With r²SCAN+D3(BJ)-ATM, we obtain for a (101)-oriented Ca3Ga2O6 surface (I4/mmm) (thickness t = 7.4 Å) a calculated smallest direct gap of 2.736 eV.

Calculations on Po4S5O3 (P-43m) with GGA-PBEsol yield a density of states within about 0.4 eV of the Fermi level of 0.191 states/eV per atom and a highest zone-centre vibration of the computed cell of 316.1 cm⁻¹.

With DFT-LDA, we obtain for a nitrogen-on-carbon substitution (NC) (site 1 of 2) in W4C3Si (P6_3/mmc) (16.7% N substitution) a density of states within about 0.4 eV of the Fermi level of 0.580 states/eV per atom.

Calculations on a neutral yttrium-site vacancy (VY) in Y2Ni4AuAs3 (P-4m2) (pure-element reservoirs, 30-atom supercell) with HSE (remark: doubtful: it includes the strain energy of another functional's geometry) yield a defect formation energy of 4.66 eV.

Calculations on an indium-on-palladium substitution (InPd) (next to 4 Pd, 3 Zn and 4 Zr) in Zr2Pd4ZnAl (P-3m1) (substituted fraction x = 1/16) with MACE-MPA-0 (machine-learned potential) yield a substitution energy of 1.13 eV.

With Stillinger-Weber (force field), we obtain for Zn3HgS2Se2 (C2) a transverse speed of sound in a polycrystal of 2.327 km/s and an elastic Debye temperature of 274.4 K.

Calculations on Ta4NbGe (Amm2) with DFT-LDA (remark: doubtful: it includes the strain energy of another functional's geometry) yield an energy of mixing from Nb5Ge and Ta5Ge in the Cmmm structure of 3.453 meV/atom.

Calculations on Sc4AuZn3 (P4/mmm) with HSE yield a density of states within about 0.4 eV of the Fermi level of 0.447 states/eV per atom.

With r²SCAN, we obtain for Hf3ZrTa2W2Si4 (Pm) an energy of formation of -0.74 eV/atom.

Calculations on AgAu3In4O8 (R-3m) with OFR2 (remark: doubtful: it includes the strain energy of another functional's geometry) yield an energy of formation of -1.12 eV/atom.

Calculations on NaTaN2 (I-42d) with PET-MAD-S 1.6 (machine-learned potential) yield a shear modulus (Hill average) of 32.56 GPa, a Young's modulus (Hill average) of 83.10 GPa, an elastic constant C11 of 110.1 GPa, an elastic constant C12 of 29.77 GPa, an elastic constant C13 of 51.44 GPa and an elastic constant C33 of 73.68 GPa.

With PET-MAD-S 1.6 (machine-learned potential), we obtain for ZrVGe (I4/mmm) an energy of formation of -0.74 eV/atom.

Calculations on a chlorine-on-sulfur substitution (ClS) in LaCu2Bi2S2O4 (C2/m) (substituted fraction x = 1/8) with r²SCAN+D3(BJ)-ATM yield a substitution energy of -1.10 eV.

With PET-OMAD-S+D3(BJ) (machine-learned potential), we obtain for a (010)-oriented Cu2ZnSiS3Te surface (Cm) (thickness t = 11.3 Å) a surface energy of 0.87 J/m2.

Calculations on a (11-20)-oriented LaAu4AgGa2 surface (R-3m) (thickness t = 8.9 Å) with r²SCAN yield a mean distance to the nearest neighbour of 2.733 Å, a distance between the film's outermost nuclei of 7.309 Å and a shortest distance between two atoms of 2.591 Å.

With GGA-PBEsol, we obtain for InGa2B2Sb5 (R3m) a density of states within about 0.2 eV of the Fermi level of 0.126 states/eV per atom.